ScTi6Cl14 (scandium titanium chloride) in P1 by r²SCAN+U+rVV10 -> energy of formation -1.92 eV per atom
Sr2MgP2 (strontium magnesium phosphide) in Pnma by HSE06 -> calculated band gap 1.91 eV